DFT results

Compound & Space group & System & Method & Remark & Result \\
\hline
PtCu3 & Pm-3m & +2.4% biaxial strain in the (001) plane & SevenNet-0 (machine-learned potential) & - & E_strained − E_unstrained 6.146 meV/atom; half-trace of the in-plane stress tensor (compression negative) 2.934 GPa \\
PdAuZn & Cm & -1.5% biaxial strain in the (001) plane & PET-OMat-S (machine-learned potential) & - & E_strained − E_unstrained 3.934 meV/atom; half-trace of the in-plane stress tensor (compression negative) -2.625 GPa \\
CdPb2S3 & No. 71 & (001) plane strained biaxially by +1.6% & SevenNet-l3i5 (machine-learned potential) & - & E_strained − E_unstrained 3.762 meV/atom; half-trace of the in-plane stress tensor (compression negative) 1.488 GPa \\
SiTe2 (silicon ditelluride) & No. 122 & under uniaxial strain of -1.6% in the [001] direction & PET-OMat-S (machine-learned potential) & - & E_strained − E_unstrained 0.263 meV/atom; longitudinal stress in uniaxial tension (+) or compression (−) -0.143 GPa \\
delafossite copper(I) gallium oxide & - & (10-10) plane strained biaxially by +1% & r²SCAN & - & E_strained − E_unstrained 2.771 meV/atom; half-trace of the in-plane stress tensor (compression negative) 4.013 GPa \\
TeO3 (tellurium(VI) oxide) & No. 167 & under uniaxial strain of +1% in the [0001] direction & MACE-MPA-0 (machine-learned potential) & - & E_strained − E_unstrained 0.613 meV/atom; longitudinal stress in uniaxial tension (+) or compression (−) 1.634 GPa \\
FeSi-type RuGe & - & under uniaxial strain of -1% in the [111] direction & PET-OMat-S (machine-learned potential) & - & E_strained − E_unstrained 1.071 meV/atom; longitudinal stress in uniaxial tension (+) or compression (−) -2.441 GPa \\
B1 lead monoselenide & - & [001]–[110] shear strain: +1.8% & optB88-vdW & - & E_strained − E_unstrained 0.497 meV/atom; shearing stress 0.301 GPa \\
2H-gallium monophosphide & - & (11-20) plane strained biaxially by -1.5% & DFT-LDA & - & E_strained − E_unstrained 5.539 meV/atom; half-trace of the in-plane stress tensor (compression negative) -2.948 GPa \\
InAlPAs & No. 25 & under uniaxial strain of +1.5% in the [001] direction, other dimensions fixed & r²SCAN+D3(BJ) & - & E_strained − E_unstrained 1.780 meV/atom; longitudinal stress in uniaxial tension (+) or compression (−) 1.583 GPa \\
LaYTl2S4 & No. 10 & +2.4% equibiaxial strain in (001), other strain components zero & MACE-MPA-0 (machine-learned potential) & - & E_strained − E_unstrained 9.622 meV/atom; half-trace of the in-plane stress tensor (compression negative) 2.192 GPa \\
Ta2O5 (ditantalum pentoxide) & No. 65 & (001) plane strained biaxially by +2% & r²SCAN & - & E_strained − E_unstrained 19.59 meV/atom; half-trace of the in-plane stress tensor (compression negative) 10.83 GPa \\
Al5BN6 & No. 157 & under uniaxial strain of +1% in the [0001] direction & r²SCAN & - & E_strained − E_unstrained 1.057 meV/atom; longitudinal stress in uniaxial tension (+) or compression (−) 3.824 GPa \\
antiperovskite Sr3PbO & - & (110) plane strained biaxially by -2% & PET-OMAD-S (machine-learned potential) & - & E_strained − E_unstrained 7.351 meV/atom; half-trace of the in-plane stress tensor (compression negative) -2.282 GPa \\
hexagonal iron monogermanide & No. 191 & (10-10) plane strained biaxially by -1.5% & HISS & doubtful & E_strained − E_unstrained 4.876 meV/atom; half-trace of the in-plane stress tensor (compression negative) -3.537 GPa \\
Na2SrPbCl6 & No. 146 & [11-20]–[1-100] shear strain: +1.12% & r²SCAN & - & E_strained − E_unstrained 0.085 meV/atom; shearing stress 0.085 GPa \\
WO3 & P-421m & -2.25% biaxial strain in the (100) plane & r²SCAN & doubtful: the cells may differ in a second way, such as a distortion that only some of them made, so their differences needn't come from the stated change & E_strained − E_unstrained 0.890 meV/atom \\
CsRb2InBr3Cl & No. 6 & +1.6% equibiaxial strain in (001), other strain components zero & GGA-PBEsol & - & E_strained − E_unstrained 1.872 meV/atom; half-trace of the in-plane stress tensor (compression negative) 0.460 GPa \\
NaAgAl2S4 & I-4 & +2% biaxial strain in the (001) plane & r²SCAN & - & E_strained − E_unstrained 2.278 meV/atom; half-trace of the in-plane stress tensor (compression negative) 0.831 GPa \\
BaAg2SiSe4 & I-42m & +1.5% biaxial strain in the (001) plane, other dimensions held & GGA-PBEsol & - & E_strained − E_unstrained 4.748 meV/atom; half-trace of the in-plane stress tensor (compression negative) 1.926 GPa \\
Sr2Li2HfSe5 & No. 12 & -1.5% equibiaxial strain in (001), other strain components zero & r²SCAN & - & E_strained − E_unstrained 4.228 meV/atom; half-trace of the in-plane stress tensor (compression negative) -1.907 GPa \\
CuNiO2 & No. 12 & +1% equibiaxial strain in (001), other strain components zero & PET-OMat-S (machine-learned potential) & - & E_strained − E_unstrained 2.165 meV/atom; half-trace of the in-plane stress tensor (compression negative) 3.397 GPa \\
MoN (molybdenum mononitride) & No. 194 & under uniaxial strain of +0.75% in the [0001] direction & PET-MAD-S 1.6 (machine-learned potential) & - & E_strained − E_unstrained 0.727 meV/atom; longitudinal stress in uniaxial tension (+) or compression (−) 3.282 GPa \\
Mn3Pt2 & No. 123 & under uniaxial strain of -1% in the [100] direction & PET-OMat-S (machine-learned potential) & not the ground state & E_strained − E_unstrained 0.636 meV/atom; longitudinal stress in uniaxial tension (+) or compression (−) -1.349 GPa \\
cubic manganese hexafluorozirconate & - & +1% equibiaxial strain in (001), other strain components zero & PET-OMat-S (machine-learned potential) & - & E_strained − E_unstrained 1.960 meV/atom; half-trace of the in-plane stress tensor (compression negative) 1.681 GPa \\
Hg2Zn3Se4Te & No. 160 & (0001) plane strained biaxially by +1% & Hartree-Fock & - & E_strained − E_unstrained 1.852 meV/atom; half-trace of the in-plane stress tensor (compression negative) 0.997 GPa \\
SrBi2S6 & No. 162 & under uniaxial strain of -1% in the [1-100] direction & r²SCAN & - & E_strained − E_unstrained 0.286 meV/atom; longitudinal stress in uniaxial tension (+) or compression (−) -0.335 GPa \\
RbBrF2 & No. 166 & (0001) plane strained biaxially by -0.75% & r²SCAN+D3(BJ) & - & E_strained − E_unstrained 0.164 meV/atom; half-trace of the in-plane stress tensor (compression negative) -0.130 GPa \\
Sr3TiAl2O9 & P-3m1 & -0.5% biaxial strain in the (0001) plane & MACE-MPA-0 (machine-learned potential) & - & E_strained − E_unstrained 0.505 meV/atom; half-trace of the in-plane stress tensor (compression negative) -1.387 GPa \\
D022 VNi3 & - & [100]–[001] shear strain: +3.38% & PET-OMat-S (machine-learned potential) & - & E_strained − E_unstrained 5.228 meV/atom; shearing stress 4.459 GPa \\
TiPd2 & No. 139 & under uniaxial strain of +2% in the [100] direction & DFT-LDA & doubtful & E_strained − E_unstrained -4.407 meV/atom \\
moganite (silicon(IV) oxide) & No. 15 & (100) plane strained biaxially by -1.5% & r²SCAN+rVV10 & - & E_strained − E_unstrained 1.325 meV/atom; half-trace of the in-plane stress tensor (compression negative) -1.208 GPa \\